DFT results

a monolayer of NbOBr$_{2}$ isostructural with NbOI$_{2}$ (biaxially strained by -2%, initialized in a polar state and then relaxed) was studied in r2SCAN (remark: the same calculation in r2SCAN+rVV10 missed its lab check; it has no polar well), where its polar displacement of the metals along the metal-oxygen chain axis equals 0.023 Å.

a monolayer of NbOCl$_{2}$ isostructural with NbOI$_{2}$ (at -2% strain along the halogen-bridged axis with the other axis held, relaxed from a polar start) was studied in LDA (remark: the same calculation in r2SCAN+rVV10 missed its lab check), where its polar displacement of the metals along the metal-oxygen chain axis equals 0.064 Å.